Calculated properties

With r²SCAN, we obtain for B on Be's site in wurtzite BeO in P63mc (net spin 0 μB at charge -1 and 1 μB at charge -2) (remark: it has rearranged away from the named sites; one charge is never the lowest (negative U)) a mass-weighted displacement ΔQ between the charge states (-1/-2) of 3.90 amu^½ Å and a largest displacement of an atom between the charge states (-1/-2) of 0.60 Å.
With LAK on r2SCAN geometries, we obtain for an O atom (bonded to 1 In and 2 Ga; 3.47 Å from the defect) at interstitial H (charge -1; as a hydroxyl; nearest metals Ga at 2.5 Å, In at 2.7 Å, In at 2.9 Å, In at 2.9 Å and In at 3.0 Å) in amorphous InGaZnO_x (In/Ga/Zn molar ratio 3/2/1) (remark: such values missed their lab check; a learned potential made the glass; it may ionize in a larger cell; metals trap two of the electrons, and in HSE06 such forms are almost never as stable as charge +1; includes a lasting rearrangement of the glass) a quadrupole coupling C_Q of ¹⁷O of -4.17 MHz.
With PBE0-D3(BJ)/SMD//B3LYP-D4, we obtain for aqueous-phase Ti–N bond scission by Cl⁻ in the model cluster Ti(OH)3-NHTi(OH)3 for the oxidised surface of titanium nitride (3 further explicit waters, etchant at 1 mol/L, a path on which the metal first binds the new group) (remark: this method missed its lab check; the metal has fewer neighbors than in many solids, so may react far more easily than its film; the metal may hold too few waters; ωB97M-V's barriers on metals are below measured ones; forms with a further bridge, which can be much lower, were left out) a Gibbs energy barrier at 25 °C (largest rise from the reactants or any minimum reached first) of 28.7 kJ/mol and a log10 of the Eyring rate per bond in s⁻¹ (25 °C, 1 mol/L of etchant) of 7.8.
Calculations on a near-interface Si vacancy in Si4O5N2/Si(001) (5.1 Å into the Si from interface 1, at a site bonded to 4 Si) with HSE (remark: one site in one model; one charge is only metastable; a nearby site is lower; a lower state of another sort isn't counted; this method missed its lab check) yield a vertical level above valence band of Si (charge 0 to -1) of 1.39 eV, a relaxation energy after the vertical transition (charge 0 to -1) of 0.24 eV, a vertical level above valence band of Si (charge -1 to 0) of 0.87 eV, a relaxation energy after the vertical transition (charge -1 to 0) of 0.28 eV and a mass-weighted displacement ΔQ between the charge states (0/-1) of 3.1 amu^½ Å.
With rev-vdW-DF2 with HSE06 band edges, we obtain for a substitutional Co impurity at the Mg site (CoMg) in MgZn7Se8 in F-43m (an ordered alloy, with the pure elements as reservoirs) (remark: not checked against measurements) a formation energy with Fermi level in mid gap of 2.65 eV and a most stable charge with Fermi level in mid gap of 0.00 e.
Calculations on one lead atom on free-standing monolayer 1H-WSe2 with oxygen in place of one selenium of the upper face with HSE06+rVV10 on r2SCAN+rVV10 geometries (remark: the same calculation in r2SCAN+rVV10 missed its lab check) yield a binding energy (at its deepest site, against the free atom, positive if bound) of 1.11 eV, an energy relative to the free atom (at the transition state for passing through) of 4.45 eV, an energy relative to an adatom on the pristine sheet (at its deepest site) of -0.16 eV and an energy relative to an adatom on the pristine sheet (at the transition state for passing through) of 5.40 eV.
With r2SCAN+rVV10, we obtain for a 3-atom Mg cluster on monolayer 1T-PtSe2 (lowest flat-lying form) a shortest Mg-Mg distance within the cluster of 3.35 Å, a shortest distance to a surface Se atom of 2.65 Å, a net Bader charge on the cluster of 3.08 e, a net Hirshfeld spin moment on the cluster of 0.0 μB and an adhesion energy against the free cluster frozen in this shape (positive if bound) of 2.66 eV.
Calculations on I adsorbed on the Al/Rh-terminated (110) surface of RhAl with 8.9 preadsorbed O atoms per nm² (1.01 nm² cell) with rev-vdW-DF2 (remark: this method missed its lab check on clean surfaces; the surface itself rearranges; may include a further rebuilding of the surface) yield an adsorption energy (negative if bound) of -2.43 eV and a change in adsorption energy from the clean surface (positive if weaker) of 0.70 eV.
Calculations on the reaction I(g) → I(surface) on ruthenium (0001) surface, bare before adsorption, with 4.0 × 10¹⁴ I atoms/cm² adsorbed (0.76 nm² cell) with rev-vdW-DF2//r2SCAN+rVV10 (remark: r2SCAN+rVV10 missed its lab check) yield a mean reaction energy (from zero up to this coverage) of -3.62 eV.
With r2SCAN on r2SCAN+rVV10 geometries, we obtain for a Cl atom (bonded to Si of the surface) of reacted ClF3 (split into Cl (on Si) and 3 × F (on Si)) on H-terminated Si(110) (one H per top-layer Si atom) (coverage 0.80 per nm²) (remark: other products may be lower) a Bader charge of Cl (ground state) of -0.77 e, a Bader charge of Cl (with the core hole, counting its charge) of -0.07 e and an adsorbate's gain of Bader electrons with the core hole (which overstates the charge transfer) of 0.27.
With r2SCAN+rVV10, we obtain for the band of the bend of OH bonded to Si (mixed with the rock of CH3 bonded to Si; the lower in wavenumber of 2 such; one mode per cell) at the reacting site after the step O-H* + SiMe3(NMe2) → O-SiMe3* + HNMe2 on α-quartz SiO2(0001) covered with geminal silanols at a density of 9.7 nm⁻² (1.4 nm² cell) (remark: the product may have lower forms) a share of the named motion in the band of 44 %.
With r2SCAN on r2SCAN+rVV10 geometries, we obtain for a W atom (in Cl2W; bonded to 2 Cl, and to 4 Mo of the surface) of reacted WCl6 (split into Cl2W (on Mo) and 4 × Cl (on Mo)) on bare Mo(110) (coverage 0.89 per nm²) (remark: other products may be lower) a Bader charge of W (ground state) of 0.56 e, a Bader charge of W (with the core hole, counting its charge) of 0.15 e and an adsorbate's gain of Bader electrons with the core hole (which overstates the charge transfer) of 1.33.
With ωB97M-V//r2SCAN+rVV10, we obtain for the reaction O-Ti(OiPr)3* → O-TiH(OiPr)2* + Me2C=O (β-hydride elimination; following O-H* + Ti(OiPr)4 → O-Ti(OiPr)3* + iPrOH; the grafted Ti is bonded to one O and one OH of the surface) on hydroxylated (001) surface of anatase TiO2, bearing 4.7 terminal OH groups per square nanometre (1.28 nm² cell) (remark: not checked against measurements; the saddle may be that of another motion) an activation barrier of 2.09 eV and a reverse barrier (from the adsorbed products) of 0.26 eV.
Calculations on a (001)-stacked superlattice of perovskite-structured BaTiO3 and CaTiO3 (1 and 1 cation planes in turn, stress-free, space group Pmm2, pseudocubic axes a ≤ b) with r2SCAN+rVV10 (remark: not checked against measurements) yield a lattice constant a of 3.890 Å, a lattice constant b of 4.034 Å, a lattice constant c of 3.885 Å, a volume per formula unit of 60.96 Å³ and a mean bond angle at the anions that join octahedra of 170.7 degrees.
With DD-PBE0 on HSE06 geometries, we obtain for a substitutional In impurity at the Hf site paired with a substitutional In impurity at the Hf site (InHf–InHf) in baddeleyite-type HfO2 (charge -1, spin 1/2, about C1 symmetry, nucleus: Hf with 7 O at 2.01 to 2.26 Å, 3.65 Å from the atom with the most spin) (remark: this charge is never the stable one) a net spin on the atom (in its Voronoi cell) of -0.001 electrons.
With r²SCAN, we obtain for an O atom (bonded to 1 In and 2 Ga; 2.74 Å from the defect) at interstitial H (charge -1; as H on metal; nearest metals Ga at 1.8 Å, In at 1.9 Å, Ga at 2.5 Å, Ga at 2.9 Å and Ga at 3.1 Å) in amorphous In-Ga oxide (In:Ga = 2:1) (remark: such values missed their lab check; a learned potential made the glass; usually not the lowest form at this charge) a quadrupole coupling C_Q of ¹⁷O of -5.14 MHz and a field-gradient asymmetry η of 0.86.